Computed values

With PBE+D3(BJ), we obtain for a two-dimensional crystal of MgGeBr6 (R3, #146) (1-layer) a mean distance to the nearest neighbour of 2.535 Å, a height between the outermost atoms of 2.959 Å and a lattice constant a of 6.527 Å.
Calculations on the (010) Ta2W2Mo surface (Fmm2, #42) (t_film = 9.1 Å) with DFT-PBE (remark: doubtful: it includes the strain energy of another functional's geometry) yield a surface energy of 2.8 J/m².